According to r²SCAN+rVV10, C10H12F8 in P21/c has an average QTAIM atomic volume of C of 6.3 Å^3, an average QTAIM atomic volume of H of 5.8 Å^3 and an average QTAIM atomic volume of F of 14.7 Å^3.
At the DFT-r2SCAN level, Ba₂MgTaO₆ in Fm3̄m shows an average QTAIM atomic volume of Ba of 21.6 Å^3, an average QTAIM atomic volume of Mg of 4.7 Å^3, an average QTAIM atomic volume of Ta of 8.8 Å^3 and an average QTAIM atomic volume of O of 13.5 Å^3.
According to DFT-r2SCAN, Ti₄P₃ in I4̄3d has an average QTAIM atomic volume of Ti of 10.1 Å^3 and an average QTAIM atomic volume of P of 20.4 Å^3.
According to DFT-r2SCAN, Ba₅Re₃O₁₅(NO₃) in P6₃cm has an average QTAIM atomic volume of Ba of 23.7 Å^3, an average QTAIM atomic volume of Re of 10.4 Å^3, an average QTAIM atomic volume of N of 6.3 Å^3 and an average QTAIM atomic volume of O of 14.9 Å^3.